compound & space group & system & theory & result \\
\hline
Ag1 Ca2 Sr1 & P4mm & - & DFT (PBEsol) & basal-plane resistivity scaling figure of merit (ρ$_{0λ}$) 21.08 10⁻¹⁶ Ω m²; ρλ along the c-axis 18.93 10⁻¹⁶ Ω m² \\
Ge2 Pb3 Se2 Te3 & Imm2 & with the lattice vectors of Pb$_3$Sn$_2$Se$_2$Te$_3$ & HSE06 hybrid DFT & calculated energy gap 0.96 eV \\